Task: estimate the DFT-HSE06 result for triclinic InGaB₂As₄ (No. 1).
Answer: calculated smallest direct gap 0.819 eV

Q: What does DFT-PBEsol give for a neutral interstitial H atom in tetragonal SmBi₂O₄Br (No. 123) (32-atom cell)?
A: The largest shift of a host atom is 0.272 Å.

Q: What does DFT-r2SCAN give for the (0001) surface of MgGa2 (P63/mmc) (10.2 Å film)?
A: The work function is 4.57 eV.

Q: What does DFT-HSE06 give for trigonal RbGaSbH (112̄0) (No. 156) (4.4 Å film)?
A: The ionization energy is 4.17 eV.

Q: What does DFT-HSE06 give for trigonal Y₃GeTe₂ (No. 164) (remark: doubtful: it includes the strain energy of another functional's geometry)?
A: The formation energy is -1.47 eV/atom.

Task: estimate the DFT-PBEsol result for HgGa2Se2 (C2/m).
Answer: shortest distance between two atoms 2.426 Å

Task: estimate the N12 result for tetragonal Mg₄ZnSn₃ (110) (No. 123) (11.3 Å film) (remark: doubtful: it includes the strain energy of another functional's geometry).
Answer: surface energy 0.68 J/m2

Task: estimate the rMS-RPBEl result for cubic CaYAuAg (110) (No. 216) (10.1 Å film) (remark: doubtful: it includes the strain energy of another functional's geometry).
Answer: surface energy 0.76 J/m2

Task: estimate the DFT-HSE06 result for monoclinic PdAuBi₄ (010) (No. 14) (3.4 Å film).
Answer: density of states within about 0.2 eV of the Fermi level 0.349 states/eV per atom

Q: What does GLLB-SC give for tetragonal ordered CdTe₀.₅Se₀.₅ (No. 115)?
A: The hole mass (harmonic mean over directions) is 0.207 m_e.

Task: estimate the DFT-HSE06 result for tetragonal Fe₇Co (100) (No. 139) (9.9 Å film).
Answer: work function 4.75 eV

Q: What does DFT-HSE06 give for a neutral Se-on-Te antisite (next to 3 Ge) in rhombohedral Sn₂Ge₃Se₂Te₃ (No. 160) (40-atom cell)?
A: The calculated widest gap near the Fermi level is 0.409 eV and the calculated gap between filled and empty levels is 0.409 eV.

Q: What does DFT-r2SCAN give for the (311) surface of fluorite-type PtAl2 (Fm-3m) (14.2 Å film)?
A: The surface energy is 1.84 J/m2.

Task: estimate the DFT-PBEsol result for Ir at the Os position in tetragonal CsK₂OsO₄ (No. 119) (1 in 4) (remark: doubtful: two programs disagree under PBEsol).
Answer: density of states within about 0.4 eV of the Fermi level 0.438 states/eV per atom, net spin moment of the cell 5 μB and largest spin moment on one atom 0.953 μB

Task: estimate the DFT-r2SCAN result for tetragonal Cr₂Fe₄AlGa (No. 115).
Answer: volume 12.6 Å³/atom

Q: What does DFT-PBEsol give for monoclinic Lu₃ScH₄O₄Se₄ (No. 8)?
A: The hole mass (harmonic mean over directions) is 0.685 m_e and the energy of mixing from LuHOSe and ScHOSe in the P21/m structure is 3.316 meV/atom.

Task: estimate the DFT-r2SCAN result for orthorhombic LaLu₂NiAl₃Ge₂ (No. 38).
Answer: mean distance from La to its 11 nearest neighbours 3.164 Å

Q: What does r²SCAN+SOC give for a neutral Nb vacancy (site 3 of 3) in TaNb3W2C3 (P3m1) (36-atom cell)?
A: The density of states within about 0.4 eV of the Fermi level is 0.429 states/eV per atom.

Q: What does DFT-r2SCAN give for cubic AmP (No. 225)?
A: The net magnetic moment is 3.00 μB/atom.

Task: estimate the DFT-PBEsol result for orthorhombic Zr₂Co₂Sn (100) (No. 65) (3.9 Å film).
Answer: density of states within about 0.2 eV of the Fermi level 1.015 states/eV per atom

Q: What does DFT-r2SCAN give for Fe at the Ga position in B2 CoGa (1 in 16)?
A: The density of states within about 0.4 eV of the Fermi level is 0.487 states/eV per atom, the spin polarisation near the Fermi level is 17.36 %, the net spin moment of the cell is 11.64 μB and the largest spin moment on one atom is 3.092 μB.

Q: What does r²SCAN+SOC give for a neutral missing Al atom (site 3 of 4) in tetragonal IrCu₂Al₉ (No. 123) (48-atom cell, from the pure elements) (remark: doubtful: it includes the strain energy of another functional's geometry)?
A: The formation energy is 0.66 eV.

Task: estimate the DFT-HSE06 result for a neutral Mg-on-Cu antisite in Mg4Au3Cu (R-3m) (32-atom cell, from the pure elements) (remark: doubtful: it includes the strain energy of another functional's geometry).
Answer: formation energy 0.13 eV

Task: estimate the DFT-r2SCAN result for monoclinic Ba₃IrO₆ (010) (No. 12) (12.0 Å film) (remark: not the ground state).
Answer: electron affinity 3.41 eV